DFT results

1. HfZr3Hg2 (space group P4mm), on the lattice of HfZr3Pt2: DFT-r2SCAN (remark: without LO-TO splitting) highest-frequency Γ mode without LO–TO splitting 240 cm⁻¹